At the DFT-PBEsol level, CdAl2Te4 (P-42m) (on the lattice of ZnAl2Te4) shows a calculated direct gap E_g,dir of 1.328 eV.
At the HSE03 level, PbAlAgSe4 (#82) shows a calculated band-gap energy of 1.2 eV.
According to hybrid DFT (HSE06), HfTi2Pt4Sb4 (C2) has a calculated band-gap energy of 1.4 eV.
According to PET-OMat-S (machine-learned potential), CdMgSe2 (Cmc21) has a mean atomic volume of 26 A^3/atom.